Calculated properties

Crystal & Space group & System & Method & Remark & Result \\
\hline
α-cristobalite SiO2 (101) with silanol number αOH = 4.9 nm⁻² (single silanols) & - & C atom (in C12H14Y; bonded to H, 2 C and Y; one of 8 alike) of the adsorbed product of the step O-H* + Y(MeCp)3 → O-Y(MeCp)2* + MeCpH, coverage 0.61 per nm² & r²SCAN+rVV10 & the product may have lower forms & carbon–hydrogen bond length 1.08 Å; minimum C–C bond length 1.41 Å; longest C–C bond length 1.42 Å; carbon–yttrium bond length 2.65 Å; perpendicular height above the outermost heavy atom of the adsorbate-free substrate 2.4 Å \\
C (carbon) & Fd-3m, #227 & B_{C}–C_{i} complex, charge 0, spin 1/2, about Cs symmetry, nucleus: C with 3 C at 1.25 to 1.44 Å and 1 B at 1.89 Å, part of the defect, 1.25 Å from the atom with the most spin & HSE06 & - & A_iso(¹³C) -34.6 MHz; ¹³C anisotropic hyperfine parameter b (A∥ = a + 2b) -5.97 MHz; ∫(ρ↑ − ρ↓) dV over the atom's Voronoi cell -0.020 electrons; PAW-sphere s spin population of the atom -0.006 electrons; PAW-sphere p spin population of the atom -0.033 electrons \\